When chalcopyrite CdGeP2 (I-42d) is calculated with DFT-r2SCAN, the a-axis length is 5.765 Å and the unit-cell edge length c is 10.82 Å. Experimentally, it has a = 5.738, c = 10.765 Å (chalcopyrite, single crystal, X-ray diffraction).
We ran DFT-r2SCAN on CaMo2Ge2C (P4/mmm) and found that its a-axis length is 4.196 Å and its unit-cell edge length c is 5.655 Å.
We ran DFT-HSE06 on Ba2SrIn2P4 (C2/m) and found that its theoretical bandgap is 1.14 eV.
When a neutral Si interstitial in Ge7Si5 (Pm) (24-atom cell, Ge-rich) is calculated with DFT-r2SCAN, the formation energy E_f is 4.18 eV.
When neutral antisite Se on the Pd sublattice in a sheet of Pd2Se3 (20-atom cell) is calculated with DFT-HSE06, the E_vac − E_VBM is 5.30 eV.
When a Hf dopant on a Zr site (site 1 of 2) in Zr2NbMo3N6 (P312) (1 in 6) is calculated with MS0, the DOS within ~0.4 eV of EF is 0.374 states/eV per atom.
When the (11-20) surface of Mg2CdHgSe4 (P3m1) (10.7 Å film) is calculated with DFT (LDA) (remark: doubtful: it includes the strain energy of another functional's geometry), the surface energy is 0.47 J/m².
We ran SevenNet-l3i5 (machine-learned potential) on Fe5Pt3PdNi (P4mm) and found that its average volume per atom is 13.8 Å3/atom.
We ran PET-MAD-S 1.6 (machine-learned potential) on Sc3BiS6 (P2_1/m) (remark: without LO-TO splitting) and found that its highest optical phonon frequency at Γ is 349 cm-1.
When a neutral Ru-site vacancy (next to 8 Al) in RuCoAl2 (Pmm2) (24-atom cell, from the pure elements) is calculated with DFT-HSE06 (remark: doubtful: it includes the strain energy of another functional's geometry), the formation energy E_f is 1.84 eV.
When a (001) thin film of BaMg2Au (about 13 Å thick (on the ordered crystal's own axes), with In for the outermost Mg) is calculated with HSEsol, the DOS within ~0.2 eV of EF is 0.545 states/eV per atom.
We ran r2SCAN+D3(BJ) on a sheet of Pd2Te2SeS (P3m1) (2 layers) and found that its cleavage energy is 0.92 J/m².